Simulation summary

DFT (LDA) gives Ge3N2 (R-3m, #166) a density of states within about 0.2 eV of the Fermi level of 0.293 states/eV per atom.
HSE03 predicts that Cu2Au2Ag (C2/c, #15) has a density of states within about 0.2 eV of the Fermi level of 0.230 states/eV per atom.
MS-B86bl gives Hf2NbC3 (P-3m1, #164) (+1.6% axial strain along [0001] at fixed cross-section) a density of states within about 0.2 eV of the Fermi level of 0.256 states/eV per atom, an energy relative to the unstrained cell of 4.819 meV/atom and a uniaxial stress, positive in tension of 7.996 GPa.
WC gives Au3Ga2 (P-3m1, #164) a density of states within about 0.2 eV of the Fermi level of 0.295 states/eV per atom.
optB88-vdW predicts that HfPtSe2Te2 (Pm) has a density of states within about 0.2 eV of the Fermi level of 0.161 states/eV per atom.
DFT-HSE06 gives VNi2Ag (P4/mmm) (on the lattice of VPd2Ag) a density of states within about 0.2 eV of the Fermi level of 0.720 states/eV per atom and a mean Fermi velocity of 4.079 10⁵ m/s.
DFT (LDA) gives VCo (Pm-3m, #221) a density of states within about 0.2 eV of the Fermi level of 1.544 states/eV per atom, a mean Fermi velocity of 2.409 10⁵ m/s, a spin polarisation near the Fermi level of 25.46 % and a largest spin moment on one atom of 1.021 μB.
WC gives V5Ir (Cmmm) a density of states within about 0.2 eV of the Fermi level of 0.788 states/eV per atom.
HSE03 gives Sc2TiCu3 (Cmmm) (on the lattice of Sc2TiPd3) a density of states within about 0.2 eV of the Fermi level of 0.564 states/eV per atom, a spin polarisation near the Fermi level of -7.39 % and a largest spin moment on one atom of 1.406 μB.
DFT (LDA) predicts that FeGa (Pm-3m, #221) has a density of states within about 0.2 eV of the Fermi level of 1.128 states/eV per atom, a mean Fermi velocity of 2.939 10⁵ m/s, a spin polarisation near the Fermi level of -69.25 % and a largest spin moment on one atom of 0.654 μB.
HSEsol gives ZnAg (P4/nmm, #129) (remark: doubtful: the k-mesh, or the interpolation on it, may be too coarse) a density of states within about 0.2 eV of the Fermi level of 0.217 states/eV per atom and a mean Fermi velocity of 13.03 10⁵ m/s.
N12 predicts that YRhNiB2C (I-4m2, #119) has a density of states within about 0.2 eV of the Fermi level of 0.234 states/eV per atom.
DFT-r2SCAN predicts that TiMo2Ru3 (P4/mmm, #123) has a density of states within about 0.2 eV of the Fermi level of 0.813 states/eV per atom.
DFT-PBEsol gives Ti6ZnSn (Pm-3, #200) (fixed Ti6ZnGa cell) a density of states within about 0.2 eV of the Fermi level of 1.135 states/eV per atom.
TASK predicts that Pt3Ru3GeSi2 (P-62m, #189) has a density of states within about 0.2 eV of the Fermi level of 0.717 states/eV per atom.
DFT (LDA) gives WRu3N4 (Pmm2, #25) a density of states within about 0.2 eV of the Fermi level of 0.631 states/eV per atom.
DFT-PBEsol gives Nb2In (I4/mmm, #139) a density of states within about 0.2 eV of the Fermi level of 0.889 states/eV per atom and a mean Fermi velocity of 3.297 10⁵ m/s.
DFT-r2SCAN predicts that Ti4RhPd (P4/mmm) (-2% biaxial strain in the (001) plane) has a density of states within about 0.2 eV of the Fermi level of 0.595 states/eV per atom, an energy relative to the unstrained cell of 6.494 meV/atom and a mean in-plane stress, positive in tension of -2.974 GPa.
DFT-HSE06 gives Ta2NbRu (P4/mmm, #123) (-0.75% (100) biaxial strain) a density of states within about 0.2 eV of the Fermi level of 0.380 states/eV per atom, a mean Fermi velocity of 6.875 10⁵ m/s, an energy relative to the unstrained cell of 2.276 meV/atom and a mean in-plane stress, positive in tension of -2.965 GPa.
DFT-HSE06 gives Sr2Rh3Zn (R-3m, #166) (fixed La2Rh3Zn cell) a density of states within about 0.2 eV of the Fermi level of 0.294 states/eV per atom.
DFT (LDA) gives MoCuAl (Imma, #74) a density of states within about 0.2 eV of the Fermi level of 0.474 states/eV per atom.
DFT-HSE06 predicts that SrIn2H2 (P-3m1, #164) has a density of states within about 0.2 eV of the Fermi level of 0.035 states/eV per atom, a shear modulus (Hill average) of 28.15 GPa, a Young's modulus (Hill average) of 67.59 GPa, an elastic constant C11 of 98.03 GPa, an elastic constant C12 of 34.44 GPa and an elastic constant C13 of 13.89 GPa.
DFT-HSE06 predicts that HfZrMo2 (P4/mmm) (on the lattice of HfTaMo2) has a density of states within about 0.2 eV of the Fermi level of 1.313 states/eV per atom and a mean Fermi velocity of 4.817 10⁵ m/s.
optB88-vdW predicts that Rb4SnP2 (R-3m, #166) has a density of states within about 0.2 eV of the Fermi level of 1.333 states/eV per atom.
DFT (LDA) gives BaCu3In (I4mm, #107) (fixed BaAg3In cell) a density of states within about 0.2 eV of the Fermi level of 0.437 states/eV per atom.
DFT-PBEsol predicts that Nb2ZnC (P63/mmc) (+1% biaxial strain in the (10-10) plane) has a density of states within about 0.2 eV of the Fermi level of 0.379 states/eV per atom, an energy relative to the unstrained cell of 2.823 meV/atom and a mean in-plane stress, positive in tension of 3.068 GPa.
DFT-r2SCAN gives WCu2Ni (I4/mmm, #139) a density of states within about 0.2 eV of the Fermi level of 0.601 states/eV per atom and a mean Fermi velocity of 2.920 10⁵ m/s.
DFT-HSE06 gives L12 TiPt3 (uniaxial strain ε = +2% along [111]) a density of states within about 0.2 eV of the Fermi level of 0.202 states/eV per atom, a mean Fermi velocity of 3.695 10⁵ m/s, an energy relative to the unstrained cell of 6.965 meV/atom and a uniaxial stress, positive in tension of 7.375 GPa.
DFT-PBEsol predicts that Cu3Ir4Ge2 (P-3m1) has a density of states within about 0.2 eV of the Fermi level of 0.538 states/eV per atom, a shear modulus (Hill average) of 83.61 GPa, a Young's modulus (Hill average) of 225.6 GPa, an elastic constant C11 of 389.6 GPa, an elastic constant C12 of 206.2 GPa and an elastic constant C13 of 173.0 GPa.
r²SCAN+SOC predicts that Sc2ZnC (P6_3/mmc, #194) has a density of states within about 0.2 eV of the Fermi level of 0.850 states/eV per atom.
AM05 predicts that Sc3TiN4 (Cmmm, #65) has a density of states within about 0.2 eV of the Fermi level of 0.181 states/eV per atom.
DFT-HSE06 gives CaPd2AgZn2 (P-3m1, #164) a density of states within about 0.2 eV of the Fermi level of 0.307 states/eV per atom, a shear modulus (Hill average) of 23.89 GPa, a Young's modulus (Hill average) of 64.04 GPa, an elastic constant C11 of 130.2 GPa, an elastic constant C12 of 84.01 GPa and an elastic constant C13 of 41.39 GPa.